Simulation summary

We ran PBEsol on HSE06 geometries on the Mo_C defect in cubic C [Fd-3m, no. 227] (charge 0, spin 1, about Td symmetry, nucleus: C with 4 C at 1.54 Å, 3.57 Å from the atom with the most spin, mean of 6 alike) and found that its ¹³C Fermi contact term a is -0.06 MHz, its ¹³C anisotropic hyperfine parameter b (A∥ = a + 2b) is 0.44 MHz and its spin density integrated over the atom's Voronoi cell is 0.000 electrons. We ran DD-PBE0 on HSE06 geometries on the Al_Si–Ge_Si center in 4H-SiC (4H polytype, charge 0, spin 1/2, on the hexagonal site of Si and the hexagonal site of Si, about C1 symmetry, nucleus: C with 3 Si at 1.88 Å and 1 Ge at 1.98 Å, 6.3 Å from the atom with the most spin) (remark: probably depends on the cell's size) and found that its ¹³C Fermi contact term a is 5.18 MHz, its ¹³C anisotropic hyperfine parameter b (A∥ = a + 2b) is 8.08 MHz and its spin density integrated over the atom's Voronoi cell is 0.073 electrons. We ran DD-PBE0 on HSE06 geometries on the C_Al–C_Al center in α-Al2O3 [R-3c, no. 167] (charge +3, spin 1/2, about C1 symmetry, nucleus: C with 3 O at 1.26 to 1.31 Å, part of the defect, 2.83 Å from the atom with the most spin) and found that its ¹³C Fermi contact term a is -0.18 MHz, its ¹³C anisotropic hyperfine parameter b (A∥ = a + 2b) is 0.85 MHz and its spin density integrated over the atom's Voronoi cell is 0.000 electrons. When the C_O–Nb_Hf center in monoclinic HfO2 (charge 0, spin 1/2, on the O site with 4 Hf at a mean 2.20 Å, about C1 symmetry, nucleus: C with 1 Nb at 2.00 Å and 3 Hf at 2.26 to 2.37 Å, part of the defect and with the most spin) is calculated with PBEsol on HSE06 geometries (remark: this charge is never the stable one), the ¹³C Fermi contact term a is 32.3 MHz, the ¹³C anisotropic hyperfine parameter b (A∥ = a + 2b) is 51.1 MHz and the spin density integrated over the atom's Voronoi cell is 0.624 electrons.